## co-doped GeSi alloy (Si fraction: 35%, Ga doping: 10^20.7/cm³, Sn doping: 10^20/cm³, growth conditions: 550 °C and 10^0 bar hydrogen)
Our DFT code (r²SCAN) results
log10 p (cm^-3): 20.70

## Nb5Si3 [I4/mcm, no. 140], He in an interstitial position
DFT (r2SCAN) results
binding energy of an extra helium atom to the host lattice: -3.61 eV
volume change on inserting one He atom: 6.7 Å3
net cell magnetic moment change ΔM for one added He atom: 0.00 Bohr magnetons

## Zn3AsI3 [Pm]
DFT (r2SCAN) results
net magnetic moment μ: 0.00 μB per atom

## KNO2 [Imm2], (110) surface
r²SCAN+rVV10 results
surface energy per unit area: 0.18 J/m^2

## KNa2BN2 [I4/mmm, no. 139]
DFT (r2SCAN) results
volume per atom: 15.2 Å3/atom

## InSe: monolayer InSe with 3 S added and 1 Se removed, structure 106e25
Our DFT code (PBEsol) results
energy change from the start: -0.04 eV

## GaP with Zn impurities at 10^17.05 cm⁻³, grown at 800 °C under conditions corresponding to 0.7 on a scale from anion-poor (0) to anion-rich (1)
HSE (33% exact exchange) defect energies in mass action results
remark: in holes, at the solubility limit
base-10 logarithm of the doping limit per cm³: 18.84

## SrPtAl2(010) surface [Cmcm, no. 63]
DFT (r2SCAN) results
surface energy per unit area: 0.84 J/m^2

## BaCaTe2 [R-3m, no. 166]
the study of doping limits (r²SCAN+rVV10, against HSE06's band edges) results
p-type doping limit relative to the valence band maximum: -0.70 eV
n-type Fermi-level pinning position below the conduction band edge: -1.25 eV
max(n-type doping limit below CBM, p-type doping limit above VBM): -0.70 eV

## Na3MgH5 [P4/mbm, no. 127]
DD-r²SCANH results
theoretical E_gap: 5.91 eV

## Li3LuI6 [C2, no. 5]
hybrid DFT (HSE06) results
theoretical E_gap: 4.34 eV

## ClV⁺ center in 3C-SiC under (+0.8, +0.8, 0)% strain
Our DFT code (PBE) results
zero-phonon line: 0.9949 eV
Huang–Rhys parameter S: 2.22
Stark difference dipole along z: -2.50 D

## calcium defect in GaN
VASP (PBE+U) results
defect energy level relative to the valence band maximum: 0.6873 eV
Eb (hole capture): 0.0365 eV
log10 of the capture coefficient for holes: -5.40 cm³/s
emission energy: 2.15 eV

## InTaN2 [R-3m]
DFT (r2SCAN) results
formation energy per atom: -0.77 eV per atom

## Ge in Al48N48
VASP (PBEsol, Makov-Payne) results
(+/−) CTL depth: 0.523 eV
U parameter of the defect centre: -0.685 eV

## SnS doped to 10^18.35 cm⁻³ with sodium, grown at 250 °C in 10^−2 bar of hydrogen with the anion chemical potential a fraction 1 of the way from the anion-poor to the anion-rich limit, and subsequently annealed at 250 °C
HSE (33% exact exchange) defect energies in mass action results
remark: hydrogen from H2 or its compound with the anion, whichever gives it the lower chemical potential; an upper limit
decimal logarithm of the compensation charge density in cm⁻³: 12